Calculated properties

At the r2SCAN level, the rock-salt sodium fluoride(110) surface in Fm-3m (slab thickness = 11.3 Å) shows a surface energy of 0.77 J/m².
At the PBEsol level, the C49 titanium disilicide(001) surface (slab thickness = 3.6 Å) shows a surface energy of 1.95 J/m².
At the MACE-MPA-0 (machine-learned potential) level, the TaNbRu2(110) surface in P4/mmm (slab thickness = 4.3 Å) shows a surface energy of 2.07 J/m².
According to r2SCAN, the TiTaAlC(11-20) surface in P-3m1 (slab thickness = 7.7 Å) has a surface energy of 2.80 J/m².